DFT (PBEsol) predicts that Fe$_5$In (Cmmm) has a mass per unit volume of 8.728 g/cm³, a mean distance to the closest neighbouring atom of 2.454 Å, a cell parameter a of 4.076 Å, a b of 12.04 Å, a unit cell dimension c of 3.054 Å and a mean distance between the indium site and the 14 closest atoms of 2.733 Å.

r2SCAN meta-GGA gives Ti$_4$Ru$_3$Cu (C2/m) a mass per unit volume of 8.028 g/cm³, a mean distance to the closest neighbouring atom of 2.643 Å, a cell parameter a of 8.688 Å, a b of 6.125 Å, a unit cell dimension c of 9.700 Å and a conventional-cell β of 116.5 degrees.